Calculated properties

amorphous HfO$_2$ with 6.7×10¹⁴ OH/cm², reaction O-H* + ZrCl4 → O-ZrCl3* + HCl at a full inhibitor layer of (dimethylamino)trimethylsilane (bound by SiMe3(NMe2) + H* → SiC3H9* + C2H7N; 2.5 per nm²), 1.19 nm² cell, gas at 10 Pa
functional: transition-state theory on r2SCAN+rVV10
remark: not checked against measurements; one patch of a glass that a learned potential made; with estimated vibrations
Arrhenius activation energy of the reaction from the adsorbed state (250 °C): 0.91 eV
log10 of the prefactor of the reaction from the adsorbed state in s⁻¹ (250 °C): 13.1
log10 of the rate constant of the reaction from the adsorbed state in s⁻¹ (250 °C): 4.3
log10 of the reverse rate constant in s⁻¹ (250 °C): 10.2
log10 of the reaction probability per collision (250 °C): -3.0